Simulation summary

formula & theory & remark & result \\
\hline
amorphous La$_{0.94}$Zr$_{0.06}$O$_{1.53}$ & r2SCAN with HSE06's shift & a learned potential made the glass & theoretical Tauc gap 4.92 eV; n at 633 nm 2.077 \\
amorphous As$_{24}$Ga$_{17}$Se$_{59}$ & r2SCAN with HSE06's shift & a learned potential made the glass; this method failed a lab check: Tauc gap, between like materials & theoretical Tauc gap 1.59 eV \\
amorphous Al$_{0.77}$Mg$_{0.23}$O$_{1.385}$ & r2SCAN with HSE06's shift & a learned potential made the glass & theoretical Tauc gap 5.13 eV; n at 633 nm 1.665 \\
amorphous Al$_{0.34}$Zn$_{0.29}$Si$_{0.2}$Ge$_{0.17}$O$_{1.54}$ & r2SCAN with HSE06's shift & a learned potential made the glass & theoretical Tauc gap 4.36 eV; n at 633 nm 1.705 \\
amorphous Al46Ta29Hf25 oxide & r2SCAN with HSE06's shift & a learned potential made the glass & theoretical Tauc gap 4.96 eV; n at 633 nm 1.943 \\
amorphous Si$_{0.55}$B$_{0.37}$Ca$_{0.08}$O$_{1.735}$ & r2SCAN with HSE06's shift & a learned potential made the glass & theoretical Tauc gap 7.32 eV; n at 633 nm 1.490 \\
amorphous Sb$_{40}$Se$_{31}$Te$_{29}$ & r2SCAN with HSE06's shift & a learned potential made the glass; this method failed a lab check: Tauc gap, between like materials & theoretical Tauc gap 0.907 eV \\
amorphous La$_{0.92}$Hf$_{0.08}$O$_{1.54}$ & r2SCAN with HSE06's shift & a learned potential made the glass & theoretical Tauc gap 4.88 eV; n at 633 nm 2.094 \\